{"formula": "YZr2", "sg": "No. 191", "case": "(20-21) slab", "xc": "r²SCAN", "surface energy γ [J/m^2]": 1.55}